Computed values

rev-vdW-DF2//r2SCAN+rVV10 run on W(110) + (2×1)-O(3-fold hollow) at θ = 1/2, reaction [C2H6N]* + Ru(EtCp)2 → EtCp* + [C2H6N]Ru(EtCp) (Ru(EtCp)2 = bis(ethylcyclopentadienyl)ruthenium) at a full inhibitor layer of (dimethylamino)trimethylsilane (bound by SiMe3(NMe2) → SiC3H9* + C2H6N*; 1.2 per nm²), 1.70 nm² of surface per supercell (remark: not checked against measurements; an inhibitor lifts off the surface, over an unknown barrier; from a constrained structure, not a true saddle) finished: saddle-point energy relative to the isolated reactants = 2.90 eV, reaction barrier from the adsorbed state = 3.84 eV
transition-state theory on HSE06-D3(BJ)//r2SCAN+rVV10 run on amorphous HfO2 with 6.7 OH/nm², reaction O-H* + Y(MeCp)3 → O-Y(MeCp)2* + MeCpH (Y(MeCp)3 = tris(methylcyclopentadienyl)yttrium), 1.19 nm² surface unit cell, gas-phase pressure of 10 Pa (remark: r2SCAN+rVV10 missed its lab check on sticking probabilities; a lower path may exist; crowded by its periodic images; one patch of a glass that a learned potential made) finished: log10 of the site-normalised net rate (s⁻¹) at 150 °C, parallel reactions not considered = 4.1, log10 of the site-normalised net rate (s⁻¹) at 250 °C, parallel reactions not considered = 4.1, log10 of the site-normalised net rate (s⁻¹) at 350 °C, parallel reactions not considered = 4.1, log10 of the site-normalised net rate (s⁻¹) at 450 °C, parallel reactions not considered = 3.9
optB88-vdW//r2SCAN+rVV10 run on amorphous MoO3 with 4.1 OH/nm² (model of the native oxide on Mo), reaction O-H* + Hf(MeCp)2Me2 → O-Hf(MeCp)Me2* + MeCpH (Hf(MeCp)2Me2 = dimethylbis(methylcyclopentadienyl)hafnium), 1.46 nm² of surface per supercell (remark: r2SCAN+rVV10 missed its lab check on barriers; from a constrained structure, not a true saddle; one patch of a glass that a learned potential made) finished: reaction barrier from the adsorbed state = 0.77 eV, saddle-point energy relative to the isolated reactants = -0.37 eV
transition-state theory on optB88-vdW//r2SCAN+rVV10 run on a-Al2O3/O-Mo(PhEt)(PhEt·H)* with 7.2 OH nm⁻², formed via O-H* + Mo(PhEt)2 → O-Mo(PhEt)(PhEt·H)*, H2 adsorbed, 2.22 nm² surface unit cell, gas-phase pressure of 10 Pa (remark: not checked against measurements; one patch of a glass that a learned potential made; the slab has a lower form) finished: lg θeq for molecular adsorption at 250 °C, with no reactions considered = -7.3
transition-state theory on r2SCAN+rVV10 run on clean Cu(111), reaction Hf(NMe2)4 → Hf(NMe2)3* + NMe2* (Hf(NMe2)4 = tetrakis(dimethylamido)hafnium) at a full inhibitor layer of octylphosphonic acid (bound by OctPO3H2 → PC8H18O3* + ½ H2; 5.4 per nm²), 1.48 nm² surface unit cell, gas-phase pressure of 10 Pa (remark: not checked against measurements; a surface atom is drawn up, over an unknown barrier; from a constrained structure, not a true saddle; its electronic state is in doubt; the final products' energy is unknown; the inhibitors move aside, over an unknown barrier; with estimated vibrations) finished: log10 of the site-normalised net rate (s⁻¹) at 150 °C, parallel reactions not considered = -56.6, log10 of the site-normalised net rate (s⁻¹) at 250 °C, parallel reactions not considered = -46.8, log10 of the site-normalised net rate (s⁻¹) at 350 °C, parallel reactions not considered = -40.1
transition-state theory on optB88-vdW//r2SCAN+rVV10 (no better than guessing on published processes) run on Si0.5Ge0.5(100)-(2×1) surface with one H per dimer atom versus an amorphous SiO2 surface with 4.1 OH per nm², initial uptake of B2H6 with no inhibitor, P_prec = 10 Pa (remark: r2SCAN+rVV10 missed its lab check on sticking probabilities; first steps on ideal surfaces, not a film's selectivity; one patch of a glass that a learned potential made; the slab has a lower form; this approach missed its lab check on selectivity; uptake on H-terminated SiGe may be too low) finished: log10[R(H/SiGe)/R(SiO2)] at T = 400 °C = -2.9, log10[R(H/SiGe)/R(SiO2)] at T = 500 °C = -2.3, log10[R(H/SiGe)/R(SiO2)] at T = 600 °C = -1.9
transition-state theory on r2SCAN+rVV10 run on clean Pt(111), reaction [C4H7O]* + MoO2Cl2 → Cl* + [C4H7O]MoO2Cl* at a full inhibitor layer of butanal (bound by butanal → C4H7O* + ½ H2; 5.4 per nm²), less one molecule per cell,, 1.67 nm² surface unit cell, gas-phase pressure of 10 Pa (remark: not checked against measurements; from a constrained structure, not a true saddle; the reference layer relaxed to a lower form; the top may be a constrained point on the way into the layer; with estimated vibrations) finished: Arrhenius parameter Ea for the rate constant from the adsorbed state at 400 °C = 0.62 eV, base-10 logarithm of the Arrhenius A factor for reaction from the adsorbed precursor state in s⁻¹ at 400 °C = 13.2, lg(k/s⁻¹) for the reaction starting from the adsorbed state, 400 °C = 8.6, decadic logarithm of the reverse reaction rate constant, k in s⁻¹, at 400 °C = 11.1, lg(rf / s⁻¹) per site, reverse reaction excluded, T = 400 °C = 0.1
HSE06-D3(BJ)//r2SCAN+rVV10 run on amorphous TiO2 with 4.1 OH/nm², reaction O-H* + Ru(dmpd)2 → O-Ru(dmpd)* + Hdmpd (Ru(dmpd)2 = bis(2,4-dimethylpentadienyl)ruthenium), 1.46 nm² of surface per supercell (remark: not checked against measurements; one patch of a glass that a learned potential made) finished: reaction energy between isolated reactants and isolated products, surface annealed = 0.19 eV